DFT results

## 4H-SiC grown at T = 2200 °C with anion share 1 and doped with Al to 10^20.15 cm^-3
VASP (PBEsol with hybrid band edges) results
log10 of the holes per cm³: 17.78
log10 of the compensating charge per cm³: 17.76
supersaturation: -0.166 eV